According to r2SCAN, Fe4PdSc5 (P4/mmm) has a heat of formation of -0.2 eV/atom. According to WC, Cd3Mg3SSe5 (P3m1) (remark: doubtful: it includes the strain energy of another functional's geometry) has a heat of formation of -0.9 eV/atom. At the r2SCAN level, AlMg6Zn (P4/mmm) shows a heat of formation of 0.0 eV/atom. At the optB88-vdW level, Hg3Zn3S2Se4 (P3m1) shows a heat of formation of -0.5 eV/atom. According to AM05, IrRh3W4 (Fmm2) (remark: doubtful: it includes the strain energy of another functional's geometry) has a heat of formation of -0.2 eV/atom. At the PET-OMat-S (machine-learned potential) level, Al2Ni8P (Immm) shows a heat of formation of -0.4 eV/atom. According to optB88-vdW, C3Ta2TiV (R3m) (remark: doubtful: it includes the strain energy of another functional's geometry) has a heat of formation of -0.7 eV/atom. According to PET-OMAD-S (machine-learned potential), AsP3Sc8Se4 (R-3m) has a heat of formation of -1.7 eV/atom. At the r2SCAN level, Al3Sc2Ti2W (I-4m2) shows a heat of formation of -0.3 eV/atom. At the r2SCAN level, PtSnMoSe6 (P3m1) (remark: doubtful: it includes the strain energy of another functional's geometry) shows a heat of formation of -0.4 eV/atom. According to HSE06, Pb2BiTaO6 (Pmm2) (remark: doubtful: it includes the strain energy of another functional's geometry) has a heat of formation of -1.7 eV/atom. According to LDA, Ge6Se5Te (C2/m) (remark: doubtful: it includes the strain energy of another functional's geometry) has a heat of formation of -0.2 eV/atom. At the PET-MAD-S 1.6 (machine-learned potential) level, Sc2SeSi (Cmcm) shows a heat of formation of -1.4 eV/atom. According to HSE06, Ba2O6PbU (Fm-3m) has a heat of formation of -2.7 eV/atom. At the HSE06 level, Mg3Se2Te (Immm) shows a heat of formation of -1.2 eV/atom. According to PET-OMat-S (machine-learned potential), ordered PbGe0.25Si1.75 (P3m1) has a heat of formation of 0.3 eV/atom. At the PET-OMat-S (machine-learned potential) level, Au3BrSe3Te (R3m) shows a heat of formation of 0.0 eV/atom. According to SevenNet-0 (machine-learned potential), TiNbRu4Co2 (Pmm2) has a heat of formation of -0.2 eV/atom. According to SOGGA, As2Ta (C2/m) has a heat of formation of -0.5 eV/atom. According to MS0, CuPt5Zn4 (P4/mmm) (remark: doubtful: it includes the strain energy of another functional's geometry) has a heat of formation of -0.5 eV/atom. At the mBEEF level, Ba2IrNiO6 (Fm-3m) shows a heat of formation of -1.9 eV/atom. According to PET-MAD-S 1.6 (machine-learned potential), Ga5N4P (R3m) has a heat of formation of -0.5 eV/atom. At the HSE06 level, Pd3Si4 (R-3m) (remark: doubtful: it includes the strain energy of another functional's geometry) shows a heat of formation of -0.4 eV/atom. At the HSE06 level, Bi2NaO6Sc (R3) shows a heat of formation of -1.8 eV/atom.